Calculated properties

With HSE06-D3//r2SCAN+rVV10, we obtain for atomic oxygen on the bare NiO(100) surface (coverage of 0.73 nm⁻²) (remark: not checked against measurements; no Hubbard U) an adsorption energy (negative if bound) of -1.19 eV and an adsorption energy (against half a free O2 molecule) of 1.52 eV.
Calculations on NH2 adsorbed on bare GaN(10-10) (coverage 1.01 per nm², intact) with HSE06-D3//r2SCAN+rVV10 (remark: not checked against measurements) yield an adsorption energy (negative if bound) of -2.11 eV.